DFT results

the reaction CH3C(CH3)O* + O* → CH3C(CH2)O* + OH* on Ru(0001) by rev-vdW-DF2 (remark: the barrier may be too low, as DFT didn't follow the whole path) → C-H distance in the transition state (breaking bond) 1.47 Å, H-O distance in the transition state (forming bond) 1.18 Å, magnitude of the transition state's imaginary frequency (rigid slab) 1003 cm-1, net Bader charge on the adsorbate in the transition state -0.98 e, zero-point correction to the forward barrier -0.10 eV